DFT results

Cr3GaN (R-3m), Si substituting for Ga, 1 in 7 by DFT-PBEsol -> electronic density of states near the Fermi level (within about 0.4 eV) 1.051 states/eV per atom
Zn4Al3 (P63/m), (0001)-oriented surface, 4.6 Å thick by HSEsol -> theoretical bandgap 0.00 eV
BaSrSbI (R3m), (11-20)-oriented surface, 7.3 Å thick by DFT-PBEsol -> VBM depth below vacuum 3.33 eV
BSe (P-3m1), sheet, 2 layers by DFT (LDA) -> hole effective mass (harmonic mean over directions) 4.789 m₀
MgPb2S2Se (P3m1) by hybrid DFT (HSE06) -> average volume per atom 24.5 Å³/atom
BaCoSi2 (Pmmn) by SevenNet-0 (machine-learned potential) -> Voigt–Reuss–Hill shear modulus 21.78 GPa, Hill-averaged Young's modulus 58.72 GPa, νH 0.348, longitudinal acoustic velocity (polycrystalline average) 4.255 km s⁻¹, shear sound speed (polycrystalline) 2.054 km s⁻¹, elastic Debye temperature θD 252.0 K
Ir8Rh (I4/mmm), (100)-oriented surface, 16.2 Å thick by r2SCAN+SOC -> theoretical bandgap 0.00 eV
Hf4TaSe10 (P-3m1), neutral Hf-on-Se antisite (site 3 of 5), 45-atom cell by r2SCAN+D3(BJ) -> mean outward relaxation of the nearest neighbours around the defect -0.086 Å, maximum change in position of a host atom 0.210 Å